Compound  Space group  Case  Method  Result
w-BN  P63mc  -1% uniaxial strain along [11-20]  non-SCC DFTB (tight binding)  energy relative to the unstrained cell 1.400 meV/atom; uniaxial stress, positive in tension -7.141 GPa
alpha-cadmium(II) sulfate  -  biaxially strained by +3% in the (001) plane  r²SCAN  energy relative to the unstrained cell 9.310 meV/atom; mean in-plane stress, positive in tension 3.968 GPa
Lu2SiO5  P21/c  -2.25% biaxial strain in the (001) plane, other dimensions held  PET-OMat-S (machine-learned potential)  energy relative to the unstrained cell 15.45 meV/atom; mean in-plane stress, positive in tension -9.454 GPa
polar orthorhombic zirconium oxide  -  biaxially strained by -1% in the (001) plane  CHGNet 0.3.0 (machine-learned potential)  energy relative to the unstrained cell 2.196 meV/atom; mean in-plane stress, positive in tension -3.114 GPa
Li$_{3}$ZnSn  #160  +3.6% strain along [0001], no Poisson relaxation  PET-MAD-S 1.6 (machine-learned potential)  energy relative to the unstrained cell 5.409 meV/atom; uniaxial stress, positive in tension 2.707 GPa
Hf3Mo3C2N4  P3m1  +1.5% biaxial strain in the (11-20) plane  PET-MAD-S 1.6 (machine-learned potential)  energy relative to the unstrained cell 8.373 meV/atom; mean in-plane stress, positive in tension 8.015 GPa
scheelite-type silver pertechnetate  -  +3% [001] uniaxial strain  r²SCAN+SOC  energy relative to the unstrained cell 1.017 meV/atom; uniaxial stress, positive in tension 0.779 GPa
TiVO$_{4}$  #65  +1.5% [001] uniaxial strain  PET-OMat-S (machine-learned potential)  energy relative to the unstrained cell 1.860 meV/atom; uniaxial stress, positive in tension 3.744 GPa